r2SCAN on HSE06 geometries gives the Ge-vacancy pair (Ge_Si–V_Si) in diamond cubic Si [Fd3̄m, #227] (charge +1, spin 1/2, about Cs symmetry, nucleus: Si with 4 Si at 2.35 to 2.36 Å, 3.84 Å from the atom with the most spin, mean of 2 alike) (remark: sensitive to the k-mesh; the isotropic part lacks core polarization) a ²⁹Si isotropic hyperfine coupling constant of -29.9 MHz and a ²⁹Si dipolar hyperfine coupling T (A∥ = a_iso + 2T) of -4.66 MHz.